At the HISS level, interstitial H near the interface of pseudomorphic Ge on Si(001) (0.0 Å into the Si from interface 1, bonded to 1 Ge + 1 Si at charge +1, bonded to 1 Si at charge -1, Fermi level at the VBM of Ge, against H2 molecules) (remark: one site in one model; not checked against measurements) shows a formation energy of the defect with charge q = +1 of 1.67 eV, a formation energy of the defect with charge q = 0 of 2.00 eV and a formation energy of the defect with charge q = -1 of 1.88 eV.

According to r²SCAN+rVV10//rev-vdW-DF2, the CF3C(O)2CHC(CF3)O adsorbate on Ir(100) (remark: the same calculation in rev-vdW-DF2 missed its lab check) has an energy of formation from H2O(g), CH4(g), HF(g) and H2(g) of 8.98 eV.